| crystal | space group | theory | result | experiment |
|---|---|---|---|---|
| TeSe | P3_221 | r2SCAN+D4 | calculated density 5.54 g cm⁻³; energy above the lowest-energy combination of other phases -1 meV/atom | - |
| AuEr3GeS7 | P6_3 | PBEsol | calculated density 7.01 g cm⁻³ | - |
| In2Ti4ON | P-3m1 | r²SCAN | calculated density 6.52 g cm⁻³; energy above the lowest-energy combination of other phases 56 meV/atom; total DOS at the Fermi energy 0.60 per eV per atom | - |
| PdTeSe | Cc | r2SCAN+rVV10 | calculated density 7.68 g cm⁻³; energy above the lowest-energy combination of other phases 0 meV/atom; E_coh 3.55 eV atom⁻¹; total DOS at the Fermi energy 0.23 per eV per atom | - |
| Sc2YI4Br2 | P-3m1 | r2SCAN+rVV10 | calculated density 4.94 g cm⁻³; energy above the lowest-energy combination of other phases 78 meV/atom; E_coh 3.86 eV atom⁻¹; total DOS at the Fermi energy 0.66 per eV per atom | - |
| Pd2Te | P4/nmm | r²SCAN | calculated density 10.14 g cm⁻³; E_coh 3.76 eV atom⁻¹; total DOS at the Fermi energy 0.527 per eV per atom | - |
| sodium antimonite | C2/c | r²SCAN | calculated density 4.75 g cm⁻³; energy above the lowest-energy combination of other phases 13 meV/atom; E_coh 3.94 eV atom⁻¹ | - |
| SnCuTi | P6_3mc | r²SCAN | calculated density 7.59 g cm⁻³; energy above the lowest-energy combination of other phases 9 meV/atom; E_coh 4.18 eV atom⁻¹ | - |
| PtCs3F | Pm-3m | r2SCAN+rVV10 | calculated density 5.85 g cm⁻³; E_coh 3.03 eV atom⁻¹ | - |
| KBiW2O8 | C2 | r²SCAN | calculated density 7.35 g cm⁻³; energy above the lowest-energy combination of other phases 41 meV/atom; E_coh 5.63 eV atom⁻¹ | KBiW2O8 (C2/c): density = 7.51 g/cm³ (single crystal, calculated from the unit cell, X-ray density) |
| trigonal bismuth(III) phosphate | - | r²SCAN | calculated density 5.51 g cm⁻³; energy above the lowest-energy combination of other phases 10 meV/atom; E_coh 4.92 eV atom⁻¹ | density = 5.534 g/cm³ (ximengite, X-ray) |
| AgGe2SbTe4 | Cmmm | r2SCAN+rVV10 | calculated density 6.80 g cm⁻³; energy above the lowest-energy combination of other phases 35 meV/atom; E_coh 3.07 eV atom⁻¹; total DOS at the Fermi energy 0.05 per eV per atom | - |
| TiGeO4 | Pnc2 | r²SCAN | calculated density 5.28 g cm⁻³; E_coh 5.86 eV atom⁻¹ | - |
| SnNiSe | Pca2_1 | r2SCAN+rVV10 | calculated density 7.75 g cm⁻³; E_coh 4.08 eV atom⁻¹; total DOS at the Fermi energy 0.123 per eV per atom | - |
| CuRbTe | Pnma | r2SCAN+rVV10 | calculated density 4.57 g cm⁻³; energy above the lowest-energy combination of other phases 40 meV/atom; E_coh 3.14 eV atom⁻¹ | - |
| Zr3B4 | Immm | r²SCAN | calculated density 6.20 g cm⁻³; energy above the lowest-energy combination of other phases 38 meV/atom; E_coh 6.85 eV atom⁻¹; total DOS at the Fermi energy 0.41 per eV per atom | - |